DFT results

Crystal; Space group; Theory; Remark; Result
PbRuSr₂O₆; P4/mmm, No. 123; DFT-PBEsol; doubtful; largest single-site spin moment (m_max) 1.661 Bohr magnetons
Pd8Si2Bi; C2/m; SevenNet-0 (machine-learned potential); "doubtful: it relaxed to a cell whose proportions differ from the given one's by over 8%; without LO-TO splitting"; highest optical phonon frequency at Γ 307 cm^-1